γ-trigermanium tetranitride
functional: PBE+D3(BJ)
energy per atom referenced to the I4̄3d structure: -20.61 meV per atom